First-principles data

| formula | system | functional | electron work function [eV] |
|---|---|---|---|
| Ir4Al | (100) film, about 9 Å thick ({310} on the underlying cubic axes) | vdW-DF | 4.46 |